{"formula": "CoPtBr6", "sg": "C2/m", "case": "spins alternating (001) planes", "xc": "HSE06", "magnetization M [Bohr magnetons per atom]": 0.0}
{"formula": "ZnGaSnSb3", "sg": "Imm2", "xc": "PET-OMAD-S (machine-learned potential)", "VRH shear modulus G [GPa]": 20.56, "polycrystalline Young's modulus (Hill) [GPa]": 53.57, "Voigt-Reuss-Hill Poisson ratio ν_VRH": 0.303, "longitudinal acoustic velocity (polycrystalline average) [km s⁻¹]": 3.578, "vt (polycrystal) [km s⁻¹]": 1.903, "elastic Debye temperature θD [K]": 203.3}
{"formula": "Pb6CdSTe6", "sg": "R3m", "xc": "HSE06", "theoretical band gap [eV]": 1.0}
{"formula": "SrCuSe2", "sg": "Cmcm", "case": "+1.2% biaxial strain in the (001) plane", "xc": "r²SCAN", "DOS within ~0.2 eV of EF [states/eV per atom]": 0.138, "E_strain [meV atom⁻¹]": 1.954, "mean in-plane stress (negative in compression) [GPa]": 1.033}
{"formula": "SrPd4O8", "sg": "R-3m", "case": "+3% equibiaxial strain in (0001), other strain components zero", "xc": "r²SCAN", "E_strain [meV atom⁻¹]": 21.13, "mean in-plane stress (negative in compression) [GPa]": 7.285}
{"formula": "Hf3Nb4N7", "sg": "R-3m", "case": "under 6 GPa pressure", "xc": "SOGGA", "DOS within ~0.4 eV of EF [states/eV per atom]": 0.387}
{"formula": "ZnP2", "sg": "R3m", "xc": "optPBE-vdW", "C44 [GPa]": -7.77}
{"formula": "C14H4S12", "sg": "P-1", "xc": "optB86b-vdW", "theoretical band gap [eV]": 1.2}